Calculated properties

Calculations on an O atom (bonded to 1 Ga and 2 Zn; 3.45 Å from the defect) at an O vacancy (charge +2; the missing O was bonded to 1 Ga and 2 Zn; nearest metals Zn at 2.3 Å, Ga at 2.3 Å, Ga at 3.0 Å, Zn at 3.2 Å and Ga at 3.8 Å) in InGaZnO4 in a low-density amorphous state at 5.53 g/cm³ with r2SCAN meta-GGA (remark: not checked against measurements; a learned potential made the glass; includes a lasting rearrangement of the glass; without the cell's charged background, about 0.2 eV higher per unit of positive charge; with the core hole its sign may differ) yield an initial-state O 1s binding-energy shift (relative to its element's mean in the defect-free film) of -0.01 eV and an initial-state O 1s binding-energy shift (relative to the same atom without the defect) of 0.01 eV.
With r2SCAN meta-GGA, we obtain for an O atom (bonded to 2 In and 2 Zn; 2.83 Å from the defect) at interstitial H (charge -1; as H on metal; nearest metals In at 1.8 Å, Ga at 1.9 Å, In at 2.8 Å, In at 3.0 Å and In at 3.2 Å) in amorphous In-Ga-Zn oxide (In:Ga:Zn = 3:1:1) (remark: not checked against measurements; a learned potential made the glass; usually not the lowest form at this charge; without the cell's charged background, about 0.2 eV higher per unit of positive charge; with the core hole its sign may differ) an initial-state O 1s binding-energy shift (relative to its element's mean in the defect-free film) of -0.50 eV and an initial-state O 1s binding-energy shift (relative to the same atom without the defect) of -0.03 eV.
Calculations on an O atom (bonded to 3 In and 1 Ga; 3.11 Å from the defect) at interstitial H (charge -1; as H on metal; nearest metals Ga at 1.5 Å, In at 3.0 Å, In at 3.0 Å, Ga at 3.1 Å and Ga at 3.2 Å) in amorphous In-Ga oxide (In:Ga = 1:2) with r2SCAN meta-GGA (remark: not checked against measurements; a learned potential made the glass; usually not the lowest form at this charge; without the cell's charged background, about 0.2 eV higher per unit of positive charge; with the core hole its sign may differ) yield an initial-state O 1s binding-energy shift (relative to its element's mean in the defect-free film) of 0.42 eV and an initial-state O 1s binding-energy shift (relative to the same atom without the defect) of -0.06 eV.
With r2SCAN meta-GGA, we obtain for an O atom (bonded to 2 In, 1 Ga and 1 Zn; 3.32 Å from the defect) at an O vacancy (charge +2; the missing O was bonded to 4 In; nearest metals In at 1.8 Å, In at 2.2 Å, In at 2.2 Å, In at 2.8 Å and In at 3.6 Å) in amorphous In-Ga-Zn-O (In:Ga:Zn = 5:1:6) (remark: not checked against measurements; a learned potential made the glass; includes a lasting rearrangement of the glass; without the cell's charged background, about 0.2 eV higher per unit of positive charge; with the core hole its sign may differ) an initial-state O 1s binding-energy shift (relative to its element's mean in the defect-free film) of 0.06 eV and an initial-state O 1s binding-energy shift (relative to the same atom without the defect) of -0.14 eV.
With r2SCAN meta-GGA, we obtain for an O atom (bonded to 3 Ga and 1 Zn; to 3 Ga without the defect; 3.33 Å from the defect) at an O vacancy (charge +2; the missing O was bonded to 1 In, 1 Ga and 1 Zn; nearest metals Zn at 1.7 Å, Ga at 2.0 Å, In at 2.3 Å, Ga at 2.6 Å and Ga at 2.8 Å) in amorphous In-Ga-Zn-O (In:Ga:Zn = 1:3:2) (remark: not checked against measurements; a learned potential made the glass; without the cell's charged background, about 0.2 eV higher per unit of positive charge; with the core hole its sign may differ) an initial-state O 1s binding-energy shift (relative to its element's mean in the defect-free film) of 0.49 eV and an initial-state O 1s binding-energy shift (relative to the same atom without the defect) of -0.06 eV.
With r2SCAN meta-GGA, we obtain for an O atom (bonded to 2 In and 2 Zn; 3.36 Å from the defect) at an O vacancy holding one H (charge -1; as H on metal; the missing O was bonded to 1 Ga and 2 Zn; nearest metals Ga at 1.8 Å, Zn at 2.0 Å, Zn at 2.6 Å, Zn at 3.2 Å and Zn at 3.7 Å) in amorphous In-Ga-Zn oxide (In:Ga:Zn = 1:1:2) (remark: not checked against measurements; a learned potential made the glass; it may ionize in a larger cell; metals trap two of the electrons, and in HSE06 such forms are almost never as stable as charge +1; includes a lasting rearrangement of the glass; without the cell's charged background, about 0.2 eV higher per unit of positive charge; with the core hole its sign may differ) an initial-state O 1s binding-energy shift (relative to its element's mean in the defect-free film) of -0.39 eV and an initial-state O 1s binding-energy shift (relative to the same atom without the defect) of 0.18 eV.
With r2SCAN meta-GGA, we obtain for an O atom (bonded to 3 In and 1 Zn; 3.26 Å from the defect) at interstitial H (charge -1; as a hydroxyl; nearest metals In at 2.7 Å, In at 2.8 Å, In at 2.8 Å, In at 2.8 Å and In at 2.9 Å) in In-Zn-O in the amorphous phase (In:Zn at. ratio 5:1) (remark: not checked against measurements; a learned potential made the glass; metals trap two of the electrons, and in HSE06 such forms are almost never as stable as charge +1; includes a lasting rearrangement of the glass; without the cell's charged background, about 0.2 eV higher per unit of positive charge; with the core hole its sign may differ) an initial-state O 1s binding-energy shift (relative to its element's mean in the defect-free film) of -0.47 eV and an initial-state O 1s binding-energy shift (relative to the same atom without the defect) of 0.01 eV.
Calculations on an O atom (neighbours Ga at 1.90 Å (which has 5 O), In at 2.12 Å (5 O), In at 2.17 Å (5 O), In at 2.35 Å (5 O); 3.16 Å from the defect) at an O vacancy (charge +2; the missing O was bonded to 2 In and 2 Zn; nearest metals In at 2.0 Å, Zn at 2.4 Å, In at 2.7 Å, Zn at 2.8 Å and In at 3.4 Å) in amorphous In-Ga-Zn-O (In:Ga:Zn = 4:1:1) with r2SCAN meta-GGA (remark: not checked against measurements; a learned potential made the glass; includes a lasting rearrangement of the glass; without the cell's charged background, about 0.2 eV higher per unit of positive charge; with the core hole its sign may differ) yield an initial-state O 1s binding-energy shift (relative to its element's mean in the defect-free film) of 0.76 eV and an initial-state O 1s binding-energy shift (relative to the same atom without the defect) of 0.78 eV.
With r2SCAN meta-GGA, we obtain for an O atom (bonded to 1 In and 3 Zn; 2.86 Å from the defect) at interstitial H (charge -1; as H on metal; nearest metals Zn at 1.7 Å, Zn at 1.8 Å, Zn at 2.2 Å, Zn at 2.7 Å and Zn at 2.9 Å) in amorphous In-Ga-Zn-O (In:Ga:Zn = 1:1:4) (remark: not checked against measurements; a learned potential made the glass; usually not the lowest form at this charge; without the cell's charged background, about 0.2 eV higher per unit of positive charge; with the core hole its sign may differ) an initial-state O 1s binding-energy shift (relative to its element's mean in the defect-free film) of -0.32 eV and an initial-state O 1s binding-energy shift (relative to the same atom without the defect) of -0.12 eV.
With r2SCAN meta-GGA, we obtain for an O atom (bonded to 4 In; 2.95 Å from the defect) at an O vacancy holding two H (charge +2; as one H on metal and a hydroxyl; the missing O was bonded to 1 In, 1 Ga and 1 Zn; nearest metals Ga at 1.8 Å, Zn at 2.1 Å, In at 2.1 Å, Ga at 3.0 Å and Zn at 3.6 Å) in amorphous In-Ga-Zn-O (In:Ga:Zn = 2:1:1) (remark: not checked against measurements; a learned potential made the glass; includes a lasting rearrangement of the glass; without the cell's charged background, about 0.2 eV higher per unit of positive charge; with the core hole its sign may differ) an initial-state O 1s binding-energy shift (relative to its element's mean in the defect-free film) of 0.01 eV and an initial-state O 1s binding-energy shift (relative to the same atom without the defect) of 0.13 eV.
With r2SCAN meta-GGA, we obtain for an O atom (bonded to 2 In and 2 Ga; 2.55 Å from the defect) at an O vacancy holding one H (charge -1; as H on metal; the missing O was bonded to 1 In and 3 Ga; nearest metals Ga at 1.5 Å, Ga at 2.1 Å, Ga at 2.1 Å, In at 2.3 Å and In at 3.5 Å) in In-Ga-O in the amorphous phase (In:Ga at. ratio 1:5) (remark: not checked against measurements; a learned potential made the glass; metals trap two of the electrons, and in HSE06 such forms are almost never as stable as charge +1; without the cell's charged background, about 0.2 eV higher per unit of positive charge; with the core hole its sign may differ) an initial-state O 1s binding-energy shift (relative to its element's mean in the defect-free film) of 0.24 eV and an initial-state O 1s binding-energy shift (relative to the same atom without the defect) of -0.16 eV.
With r2SCAN meta-GGA, we obtain for an O atom (bonded to 4 In; 3.88 Å from the defect) at interstitial H (charge +1; as a hydroxyl; nearest metals In at 2.5 Å, In at 2.6 Å, In at 2.7 Å, In at 2.7 Å and In at 2.7 Å) in In2O3 (amorphous) (remark: not checked against measurements; a learned potential made the glass; without the cell's charged background, about 0.2 eV higher per unit of positive charge; with the core hole its sign may differ) an initial-state O 1s binding-energy shift (relative to its element's mean in the defect-free film) of 0.26 eV and an initial-state O 1s binding-energy shift (relative to the same atom without the defect) of 0.16 eV.